Crystal & Space group & Case & Theory & Remark & Result \\
\hline
melt-quenched amorphous InGaZnO$_{4}$ (quench rate 270 K/ps) & - & O atom (neighbours Zn at 1.93 Å (which has 4 O), Zn at 1.97 Å (5 O), Zn at 2.03 Å (4 O), Zn at 2.03 Å (5 O)), defect-free quenched model 3 in its rearranged, lower-energy state, convolved with a 1 eV broadening function, energy axis calibrated on the observed ZnO peak & LAK with a full core hole on r2SCAN geometries & not checked against measurements; a learned potential made the glass & X-ray absorption cross section at the single peak of the oxygen K edge 1.56 Mb \\
solid Ti(C5H5)(NMe2)2Cl & - & molecular solid crystallizing in P21/c, primitive cell containing 4 formula units & rev-vdW-DF2 & this method missed its lab check on differences between like compounds; probably too high, as the crystal has no thermal expansion or disorder & entropy change on sublimation at 298 K and 1 bar 210 J/(mol K) \\
gas-phase reaction Mg(tBu)2 → MgH(tBu) + Me2C=CH2 & - & - & transition-state theory on r2SCAN-D4//PBE0-D3(BJ) & not checked against measurements & log10 of the high-pressure-limit rate constant in s⁻¹ at 200 °C 1.3; log10 of the high-pressure-limit rate constant in s⁻¹ at 300 °C 3.5; log10 of the high-pressure-limit rate constant in s⁻¹ at 400 °C 5.1 \\
gas-phase reaction Hf(N(CH3)2)3Cp + SiH(NH2)3 → HfH(N(CH3)2)2Cp + Si(NH2)3(N(CH3)2) & - & second reactant: a molecular model of a hydride on nitride; surface modeled: silicon nitride & PBE0-D3(BJ)//ωB97X-D3(BJ) & not checked against measurements & enthalpy of the singlet transition state for step 1 of 2 relative to the separated reactants at 298 K 22.4 kJ/mol \\
Mg–Br pair (neutral atoms, isolated) & - & lowest-lying state found, rV(r)/(Z_1Z_2) in atomic units & scalar-relativistic r2SCAN & not checked against measurements; the basis may hold a barely bound electron too tightly & Coulomb screening function at an internuclear distance of 0.6 Å 0.0503 \\
otherwise bare Si(001)-(2×1) & - & reaction I* + H* → HI(g) (recombinative desorption) at the two atoms of one dimer (Si-I and Ge-H), 2.36 nm² surface cell & rev-vdW-DF2//r2SCAN+rVV10 & not checked against measurements & reaction energy including product desorption 2.26 eV \\
gaseous Ge(dmamp)⁻ & - & rearranged, anion of: (1-dimethylamino-2-methyl-2-propoxo)germanium & ωB97M-V//ωB97X-D3(BJ) & - & multiplicity of the electronic ground state 3 \\
the aqueous conversion of [MoO2(H2PO4)2(H2O)2] (octahedral, singlet, ligand bound by 2 phosphoryl O, protonated at phosphoryl O ×4) to [MoO2(H2PO4)(H3PO4)(OH)(H2O)] (octahedral, singlet, ligand bound by 2 phosphoryl O, protonated at phosphoryl O ×5) & - & balanced by liquid water; ligand, in any protonation state: phosphate & ωB97M-V/SMD//B3LYP-D4 with 12 explicit outer waters and a learned potential's vibrations & not checked against measurements; unsure by about 10 kJ/mol & standard-state Gibbs free energy change (25 °C) 16.0 kJ/mol \\
amorphous SiO$_{2}$ with 4.1 OH/nm² & - & bis(ethylcyclopentadienyl)ruthenium adsorbed on a full inhibitor layer of HCOOH (bound by HCOOH + OH* → CHO2* + H2O; 4.1 per nm²), less one molecule per cell,, surface cell area 1.45 nm², p = 10 Pa & transition-state theory on optB88-vdW//r2SCAN+rVV10 & not checked against measurements; one patch of a glass that a learned potential made; the slab has a lower form; with estimated vibrations & common logarithm of the fraction of sites occupied by the intact molecule at equilibrium at 250 °C, disregarding reactions -5.3 \\
bare RuAl(110) & - & C atom (bonded to 3 H and B, and to Ru of the surface; one of 2 alike) of intact adsorbed BMe3, coverage 1.00 per nm² & RPBE ΔSCF on r2SCAN+rVV10 geometries & not checked against measurements & core-level C 1s binding-energy shift (relative to C bonded to 3 H and B in gaseous BMe3, after adding the adsorbate-free surface's work function) -1.61 eV \\
O-enriched Mo(110)/a-Al$_{2}$O$_{3}$/Mo(110) stack (+6.2 O/nm²) & - & interface index 2 & r2SCAN meta-GGA & one small model of the interface; the same calculation in HSE06 failed its lab check on electron barriers & energy separation of the Fermi level above the oxide valence band maximum 2.98 eV \\
zinc-blende GaP & F-43m & S on P's site, charge +1, no free-carrier scattering & r2SCAN + T-matrix and Boltzmann transport & this method missed its lab check on dopants that give free carriers; the defect's scattering is probably a little low & lattice thermal conductivity (LTC) with 1 × 10^17 defects/cm^3 at room temperature 104 W/m·K; κ$_{ph}$ (T = 300 K, n$_{def}$ = 1 × 10¹⁸ cm⁻³) 103 W/m·K; phononic thermal conductivity at room temperature with 1 × 10¹⁹ defects per cubic centimetre 100 W/m·K; lattice thermal conductivity (LTC) with 1 × 10^20 defects/cm^3 at room temperature 81.0 W/m·K; lattice thermal conductivity (LTC) with 1 × 10^21 defects/cm^3 at room temperature 42.0 W/m·K \\
hexagonal gallium nitride & - & H in an interstitial position paired with a vacant Ga site (H$_\text{i}$–Va$_\text{Ga}$), spin-3/2 center with charge +1, near-Cs symmetry & DD-PBE0 on HSE06 geometries & a state with opposed spins is lower; the ground state is unsure & total spin-up minus spin-down population of the Ga atoms -0.02 electrons; total spin-up minus spin-down population of the H atoms 0.04 electrons; total spin-up minus spin-down population of the N atoms 2.98 electrons \\
FCO neutral loss (CF$_{3}$COF⁻ → CF$_{3}$⁻, gas phase) & - & parent molecule: trifluoroacetyl fluoride & ωB97M-V//ωB97X-D3(BJ) & not checked against measurements & ΔE of dissociation at 0 K 2.58 eV \\
the reaction CH3CHCHC* → CH2CHCHC* + H* on Al/Ir-terminated IrAl(110) & - & - & RPBE//rev-vdW-DF2 & - & forward activation barrier from the adsorbed reactant 0.51 eV \\
an extra Cd atom in organosilicate glass (SiCOH) with CH2 as a quarter of its bridges & - & charge 0, mean over cells' lowest sites & DD-PBE0 on r2SCAN geometries & not checked against measurements; the glass is a bond-switching model & E$_{sol}$ (ref. free Cd atom) 0.07 eV \\
polar orthorhombic (Pca21) HfO$_{2}$ & - & fully relaxed cell & GGA-PBEsol & - & mean static dielectric constant at fixed strain 22.3; static k value along the long a-axis at fixed strain 19.9; constant-strain static dielectric constant, b-axis component 24.7; static dielectric constant parallel to the polarization axis c at constant strain 22.2 \\
bare C54-TiSi2(001) & - & N atom (bonded to 2 H and N, and to Ti of the surface) of intact adsorbed N2H4, coverage 0.64 per nm² & r2SCAN+rVV10 & the thin slab distorts; the surface is metastable, as it has a lower form & length of the N–H bond 1.02 angstrom; N-N bond distance 1.47 angstrom; N–Ti(surf) bond length 2.22 angstrom; height h above the top non-H atom of the adsorbate-free slab 2.3 angstrom \\
gas-phase dissociative electron attachment e⁻ + YCl2(OMe) → YCl2 + OCH3⁻ & - & - & r2SCAN-D4//ωB97X-D3(BJ) & not checked against measurements & 0 K thermochemical limit for the reaction 3.48 eV \\
the aqueous conversion of [YF5(H2O)]²⁻ (octahedral, singlet) to [YF5]²⁻ (trigonal bipyramidal, singlet) & - & balanced by liquid water & ωB97M-V/SMD//B3LYP-D4 with no outer waters & not checked against measurements & standard-state Gibbs free energy change (25 °C) 5.5 kJ/mol \\
gas-phase dissociative ionization e⁻ + MoO2Cl(OtBu) → MoOCl(OtBu)⁺ + O + 2 e⁻ & - & - & PBE0-D3(BJ)//ωB97X-D3(BJ) & not checked against measurements & 0 K thermochemical limit for the reaction 14.01 eV \\
bare Co(0001) as against amorphous SiO$_{2}$ with 4.1 × 10¹⁴ OH/cm² & - & initial uptake of (cyclopentadienyl)trimethoxohafnium with no inhibitor, 10 Pa precursor partial pressure & transition-state theory on rev-vdW-DF2//r2SCAN+rVV10 (no better than guessing on published processes) & this method missed its lab check on sticking probabilities; first steps on ideal surfaces, not a film's selectivity; one patch of a glass that a learned potential made; the slab has a lower form; this approach missed its lab check on selectivity; uptake on Co(0001) may be too high & log10(R_Co(0001)/R_SiO$_{2}$) for uptake at 150 °C 0.0; log10(R_Co(0001)/R_SiO$_{2}$) for uptake at 250 °C 0.3; log10(R_Co(0001)/R_SiO$_{2}$) for uptake at 350 °C 1.2 \\
adsorbate-free Si(001)-(2x1) & - & band of the scissor of SiH2 bonded to two Si (mixed with the scissor of SiH2 bonded to Si; one mode per cell) at the reacting site after the step Si2H6(g) → Si2H5* + H* (at the two atoms of one dimer (bare Si and bare Si)), cell area 2.4 nm² & r2SCAN+rVV10 & the product may have lower forms & band composition (share of the assigned motion) 72 % \\
the Zr vacancy on Si-terminated C49 ZrSi2(021) & - & ideal cut & GGA-PBEsol & not checked against measurements; its lowest form is Si vacancy plus Si on Zr's site; a lower form of the defect may exist; may not be converged with the cell's size; another, rearranged cut of this plane is lower; this ideal face wouldn't be stable in equilibrium & effective energy of formation at 300 °C with respect to the bulk stoichiometric crystal 0.95 eV \\
carbon & Fd$\bar{3}$m, #227 & substitutional Rh atom (RhC) & HSE06 hybrid DFT & - & highest stable charge state 1 e; minimum stable charge state -1 e \\
gaseous FeS & - & name: iron monosulfide & r2SCAN-D4//ωB97X-D3(BJ) & not checked against measurements & vertical IP 8.06 eV; vertical EA 1.65 eV \\
zincblende gallium arsenide & F$\bar{4}$3m, #216 & substitutional Zr impurity at the Ga site (ZrGa), N$_{defect}$ = 1e20 cm^-3, charge state +1, free-carrier scattering omitted & HSE06 (partly with r2SCAN force constants) + T-matrix and Boltzmann transport & the same calculation in r2SCAN missed its lab check on dopants that give free carriers; from a small supercell, whose images affect the defect strongly & lattice thermal conductivity at room temperature with defect scattering from the mass difference only 44.0 W/m·K \\
loss of one O atom from adsorbed POF$_{3}$ to the Mo(110) surface, leaving PF$_{3}$* and O* & - & - & r2SCAN+rVV10//rev-vdW-DF2 & not checked against measurements & Δ$_{r}$E for separately adsorbed species -1.25 eV \\
first transition state in the aqueous cleavage of the Ga-O bond of Ga(OH)2(H2O)-OIn(OH)2(H2O) (a cluster model of an oxide of In, Ga, Zn or Sn, such as IGZO or ITO) by oxalic acid & - & 3 further explicit waters, etchant at 1 mol/L, a path on which the metal first binds the new group; at this point: Ga-O forms & B3LYP-D4/C-PCM & - & interatomic distance r(Ga-O) for the bond to the departing group 1.924 angstrom; imaginary frequency magnitude 72 cm-1; forming Ga–O bond distance 2.537 angstrom; entering group–reaction centre–leaving group angle 74 deg \\
gas-phase dissociative ionization e⁻ + HfCl(OMe)3 → HfCl(OMe)2 + OCH3⁺ (rearranged) + 2 e⁻ & - & - & PBE0-D3(BJ)//ωB97X-D3(BJ) & not checked against measurements & 0 K thermochemical limit for the reaction 12.32 eV \\
an isolated pair of neutral F and La atoms & - & lowest electronic state found, positive if the La end is positive & scalar-relativistic r2SCAN & - & permanent dipole moment (PDM) at R = 1.2 Å -1.95 D; permanent dipole moment (PDM) at R = 1.3 Å -2.16 D; permanent dipole moment (PDM) at R = 1.4 Å -1.95 D; permanent dipole moment (PDM) at R = 1.5 Å -1.48 D; permanent dipole moment (PDM) at R = 1.6 Å -0.85 D \\
interstitial F at the Si-terminated CoSi$_{2}$(111)/Ta-terminated WC-type TaN(0001) coincidence interface & - & lowest-energy interstitial site, 1 solute per 0.86 nm², 7:12 surface-cell coincidence, twist 10.9°, TaN strain -2.2% and -2.2% & r2SCAN meta-GGA & not checked against measurements; an idealized interface, with no sites tried inside the TaN & segregation energy relative to an interstitial site in bulk CoSi$_{2}$ (negative = favourable) -2.19 eV \\